Simulation summary

| Compound | Case | Functional | Mean initial-state estimate of the Se 3d5/2 binding energy [eV] | Range of the initial-state estimates of Se 3d5/2 over the sites [eV] |
|---|---|---|---|---|
| β-Ga$_2$Se$_3$ | element: Se | r2SCAN, initial state alone | 53.14 | 0.83 |